Simulation summary

r2SCAN+D3(BJ) gives a sheet of InTe (space group R3m) (3 layers) (remark: doubtful) an electron affinity χ of 4.09 eV.
hybrid DFT (HSE06) predicts that a freestanding sheet of monoclinic cadmium manganese chloride CdMnCl4 (space group P2/m) (2 ML) has an electron affinity χ of 3.46 eV.
HSE06@PBE predicts that the (100) surface of MgHg2Te3 (space group I-4m2) (4.6 Å film) has an electron affinity χ of 3.53 eV.
MS2 gives the monoclinic Ge2STe(010) surface (space group Cm) (4.0 Å thick layer) an electron affinity χ of 4.03 eV.
DFT (PBEsol) predicts that the (001) surface of orthorhombic InS (space group Pnnm) (7.9 Å film) has an electron affinity χ of 4.32 eV.
PBE0 gives the rhombohedral potassium yttrium fluoride KYF4(11-20) surface (space group R-3m) (6.0 Å thick layer) an electron affinity χ of 1.22 eV.
DFT (PBE) gives the (11-20) surface of HgMg3S3Se (space group P3m1) (8.3 Å film) an electron affinity χ of 4.05 eV.
DFT (r2SCAN) predicts that the trigonal SnSi3C2Ge2(11-20) surface (space group P3m1) (9.1 Å thick layer) has an electron affinity χ of 4.49 eV.
rSCAN predicts that the (001) surface of AlN (space group Fm-3m) (8.1 Å film) has an electron affinity χ of 1.23 eV. In the lab, AlN (phase not stated) shows an electron affinity of 1.9 eV (clean surface, approximate).
PBE0@PBE gives the trigonal barium hafnium sulfide BaHfS3(11-20) surface (space group P3m1) (8.9 Å thick layer) an electron affinity χ of 1.77 eV.
PBEsol0 gives a neutral P vacancy in a sheet of Cu2WP2Cl2 (28-atom cell) (remark: doubtful) an electron affinity χ of 3.49 eV.
DFT (PBE) predicts that the (010) surface of M'-YTaO4 (space group P2/c) (5.5 Å film) has an electron affinity χ of 2.96 eV.
PBE+D3(BJ) predicts that a freestanding sheet of monoclinic As2S3 (space group P21/c) (2 ML) has an electron affinity χ of 3.99 eV.
PBE+D3(BJ) predicts that neutral germanium on the arsenic site in a sheet of GeAsSe (24-atom supercell) has an electron affinity χ of 4.91 eV.
DFT (PBEsol) gives the (010) surface of HfSiO4 (space group Cmmm) (9.8 Å film) an electron affinity χ of 5.83 eV.
DFT (PBEsol) predicts that the tetragonal In5P2As2Sb(100) surface (space group I-4m2) (6.5 Å thick layer) has an electron affinity χ of 4.62 eV.